DFT results

MnPtS4 (C2/m, no. 12) by rev-vdW-DF2 -> formation energy per atom -0.55 eV/atom
TaNbN2 (Pmma, no. 51), 1/1 superlattice by r2SCAN+rVV10 (remark: doubtful: it includes the strain energy of another functional's geometry) -> formation energy per atom -1.39 eV/atom